The reaction C2H5O* + H2O → EtOH + OH* at a full inhibitor layer of ethanol (bound by EtOH → C2H5O* + ½ H2; 5.7 per nm²) on pristine Ru(0001) (in-plane cell area 1.57 nm²) was studied in optB88-vdW//r2SCAN+rVV10 (remark: r2SCAN+rVV10 missed its lab check on layers' densities and losses; a barrierless path may exist; includes a rearrangement of the surface), where its activation energy from the adsorbed state equals 0.14 eV.

Within r2SCAN on r2SCAN+rVV10 geometries, the reaction Si-O + HBr → Si-Br + H-O of one molecule with one Si-O bond in organosilicate glass (SiCOH) with CH3/Si = 2/3 (Si$_{27}$C$_{18}$O$_{45}$H$_{54}$ model) (for one 1.65 Å Si–O bond selected for low transition-state energy, attacked Si coordinated by 3 O and 1 C, leaving O by 2 Si, Si–O–Si angle 127°) (remark: not checked against measurements; the glass is a bond-switching model) is found to have an energy of the pre-reaction complex relative to the gas-phase molecule and the bare glass of 0.15 eV.

Within PBE0-D3(BJ), gaseous MoO2(iPr-amd)2 (iPr-amd: N,N'-diisopropylacetamidinato) is found to have a Mo-O internuclear separation (center-ligand) of 1.686 Å, a minimum Mo-N distance from the central atom to a ligand of 2.077 Å, a longest Mo-N bond length, centre to ligand of 2.326 Å, a partial charge on the central Mo from IAO population analysis of 1.69 e and a central-atom Mo charge from Bader charge analysis of 2.64 e.

An In atom (bonded to 5 O; 3.72 Å from the defect) at an O vacancy holding two H (charge +2; as one H on metal and a hydroxyl; the missing O was bonded to 1 In and 3 Zn; nearest metals Zn at 1.8 Å, In at 2.0 Å, Zn at 2.4 Å, Zn at 2.4 Å and In at 3.6 Å) in amorphous multicomponent oxide with In, Ga and Zn cations in a mole ratio of 5:1:6 was studied in DFT (r2SCAN) (remark: such values missed their lab check, which had only other elements; a learned potential made the glass; includes a lasting rearrangement of the glass), where its ¹¹⁵In nuclear quadrupole coupling constant (C_Q) equals 108 MHz and its EFG tensor asymmetry equals 0.18.